{"compound": "wurtzite aluminium nitride", "system": "Ti-O pair (Ti_Al–O_N), charge +1, spin 1/2, about Cs symmetry, nucleus: Al with 4 N at 1.87 to 1.91 Å, 2.98 Å from the atom with the most spin, mean of 2 alike", "method": "r2SCAN on HSE06 geometries", "²⁷Al nuclear quadrupole coupling constant (NQCC) [MHz]": 4.13, "net spin within the atom's Voronoi cell [electrons]": 0.002}
{"compound": "clean anatase TiO2(101) surface", "system": "ordered monolayer of the sulfonic acid C10H5F17O3S (R-SO3H → RSO3* + H*, R = 1H,1H,2H,2H-perfluorodecyl, H* on a surface anion), coverage 3.45 molecules nm⁻², 2 per surface cell", "method": "rev-vdW-DF2", "remark": "this kind of calculation missed its lab check", "molecular layer thickness, taken as the vertical distance from the uncoated surface's top atom to the layer's top atom, H not counted [Å]": 14.8}
{"compound": "NO adsorbed on Al/Ru-terminated RuAl(110)", "system": "slab area 1.01 × 10⁻¹⁴ cm² per cell", "method": "rev-vdW-DF2", "remark": "not checked against measurements", "adsorption energy per adsorbate averaged over the adlayer, 13.8 per square nanometre, negative if bound [eV]": -1.99}
{"compound": "perovskite (BaTiO3)_8 containing 1 Ti-site In and 1 O-site F", "system": "stress-free P1 cell, most stable ordering found, pseudocubic frame with a ≤ b ≤ c", "method": "PBEsol", "remark": "not checked against measurements; the cell is polar, so this may be a frozen ferroelectric's response; includes local shifts around the defects", "ionic polarization P_ion (nominal charges) [μC cm⁻²]": 19.0}
{"compound": "tetragonal hafnium orthosilicate", "space_group": "No. 141", "system": "Hf-site Bi (Bi_Hf), net spin moment: 1 μB for charge 0, 0 μB for charge -1", "method": "HSE06", "remark": "such values missed their lab check", "structural relaxation energy of the q = 0 state from the atomic positions of the q = -1 state [eV]": 0.89, "S (q = 0, from the q = -1 geometry)": 15, "effective phonon energy at charge 0, 0/-1 configuration coordinate [meV]": 50, "structural relaxation energy of the q = -1 state from the atomic positions of the q = 0 state [eV]": 0.98, "S (q = -1, from the q = 0 geometry)": 17, "effective phonon energy at charge -1, 0/-1 configuration coordinate [meV]": 51}
{"compound": "hydroxylated (-111) face of monoclinic-phase ZrO2 bearing 4.5 bridging OH groups per square nanometer", "system": "C atom (in C11H24HfN3; bonded to 3 H and N; one of 6 alike) of reacted HfCp(NMe2)3 (turned into C11H24HfN3 (with H from the slab, on O)), surface coverage 0.75 nm⁻²", "method": "PBEsol ΔSCF on r2SCAN+rVV10 geometries", "remark": "not checked against measurements; other products may be lower", "C 1s CLS (reference: C bonded to 3 H and 1 N in CpHf(NMe2)3 gas) [eV]": -0.73}
{"compound": "N2O adsorbed on Ru(0001) precovered with 2.9 tmm per nm²", "system": "1.02 nm² cell, tmm: trimethylenemethane", "method": "rev-vdW-DF2", "remark": "this method missed its lab check on clean surfaces", "energy of adsorption (negative = exothermic) [eV]": -1.08}
{"compound": "InGaZnO4 (R3m) with H on 1% of the O sites (4.9×10²⁰ cm⁻³)", "system": "crystal with Ga and Zn in separate layers, periodic array of neutral dopants, site beside 1 Ga and 3 Zn, at the undoped r2SCAN lattice, no spin-orbit coupling", "method": "TASK on r2SCAN geometries", "remark": "not checked against measurements", "no. of mobile electrons per dopant atom": 1}
{"compound": "gas-phase reaction ZnH(C2H5) + H2 → ZnH2 + C2H6", "method": "PW6B95-D3(BJ)//ωB97X-D3(BJ)", "remark": "the same calculation in ωB97M-V missed its lab check on activation energies", "enthalpy of activation at 298 K (singlet pathway, from separated reactants) [kJ mol⁻¹]": 163.6}
{"compound": "self-trapped holes (a peroxide at charge +2) in amorphous Ga-Zn oxide (Ga:Zn = 5:1)", "system": "mean over sites at the top of the valence band, Fermi level at the conduction band minimum, against the perfect film", "method": "HSE06", "remark": "a learned potential made the glass; not checked against measurements, and a related check on crystals missed", "defect formation energy, q = +2 [eV]": 5.11}
{"compound": "amorphous phase of In-Ga-Zn-O with 5:1:3 cation stoichiometry", "system": "In atom (bonded to 6 O at 2.09 to 2.26 Å), non-defective cell, melt-quench realization 5", "method": "r2SCAN with semicore states", "remark": "such values missed their lab check, which had only other elements; a learned potential made the glass", "C_Q (e²qQ/h) of ¹¹⁵In [MHz]": -141}
{"compound": "(101)-oriented alpha-cristobalite SiO2 with 4.9 Q3 Si-OH surface sites per nm²", "system": "band of the bend of OH bonded to Si (mixed with the Si-O stretch of OH bonded to Si; motion of the slab's own bonds; the 3rd highest in wavenumber of 3 such; 2 modes per cell) at the reacting site before the step Hf-O-H* + HfCl4 → Hf-O-HfCl3* + HCl (earlier: HfCl4 binds at O-H and loses Cl as HCl, then H2O replaces the grafted group's Cl with OH, releasing HCl (three times)), computational cell 1.6 nm² in area", "method": "PBEsol", "remark": "not checked against measurements; rough, from few k-points", "IIR per cell (in-plane, x + y) [km/mol]": 150}